Calculated properties

(111) full-Heusler Ga2IrLi surface; r2SCAN (remark: on (111), nearest to Ga and Ir); energy of H2's fragments side by side in r2SCAN: -0.26 eV